{"compound": "an O vacancy with added N near the interface of amorphous SiO2 on β-Ga2O3(-201)", "system": "1.0 Å into the β-Ga2O3 from interface 1", "method": "DFT (r2SCAN)", "remark": "one site in one model; includes a wider rearrangement of the stack; not checked against measurements", "binding energy with respect to atomic N (positive = exothermic binding), q = +2 → +2 [eV]": 1.64, "binding energy with respect to atomic N (positive = exothermic binding), q = +1 → +1 [eV]": 3.84}
{"compound": "V_O + N near the interface of a-HfO2 on a-InGaZn4O7", "system": "z = 6.7 Å into amorphous InGaZn4O7, with z = 0 at interface 1", "method": "hybrid DFT (HSE06)", "remark": "one site in one model; a lower structure may be missing; the defect moves or rebonds away from this site; includes a wider rearrangement of the stack; not checked against measurements", "binding energy with respect to atomic N (positive = exothermic binding), q = +2 → +2 [eV]": 1.44}